Simulation summary

Calculations on yttrium solute on a ruthenium site at an edge ⟨a⟩ dislocation on the basal plane of Ru [P63/mmc, No. 194] (Burgers vector b = 1/3⟨11-20⟩, dislocation line ∥ ⟨1-100⟩, glide plane (0001), defect spacing along the line 9.3 Å) with GGA-PBEsol yield a nearest-neighbor distance of Y at the dislocation core of 2.62 Å, a Löwdin charge on Y at the dislocation core of -0.11 e, a lowest-energy site to core center distance of 1.8 Å and an excess Voronoi volume of its most stable site in the clean dislocation core of 8.9 %.

Calculations on Y solute substituting for Ir at the 60° dislocation with Burgers vector 1/2⟨110⟩ in Ir [Fm-3m, No. 225] (b = 1/2⟨110⟩, line direction ⟨110⟩, slip plane (111), defect spacing of 8.1 Å along the line) with GGA-PBEsol yield a nearest-neighbor distance of Y at the dislocation core of 2.74 Å, a Löwdin charge on Y at the dislocation core of -0.25 e, a lowest-energy site to core center distance of 4.2 Å and an excess Voronoi volume of its most stable site in the clean dislocation core of 8.2 %.

With GGA-PBEsol, we obtain for Y on Cu's site at the 1/2⟨110⟩ edge dislocation in Cu [Fm-3m] (Burgers vector 1/2⟨110⟩, line along ⟨112⟩, glide plane (111), one defect per 8.7 Å of line) a bulk value of the shortest Y bond length of 2.66 Å and a q_Löwdin(Y), bulk of -0.80 e.

With r²SCAN, we obtain for a single Y atom inserted into an amorphous SiCN:H network with 39 at.% H (charge +2 e, most stable site in each amorphous cell, cell-averaged) (remark: this method missed its lab check; the glass is a bond-switching model; charge or spin leaves the guest in some cells) a distance between Y and the closest atom of 2.21 Å.